First-principles data

| compound | symmetry | system | functional | cell volume per atom [Å³ per atom] |
|---|---|---|---|---|
| Sn$_{2}$Cu$_{12}$SiGe | Fmm2 | -2% biaxial strain in the (010) plane | MACE-MPA-0 (machine-learned potential) | 13.3 |
| W4Mo3 | Fmmm | -0.5% biaxial strain in the (001) plane | PET-OMat-S (machine-learned potential) | 15.9 |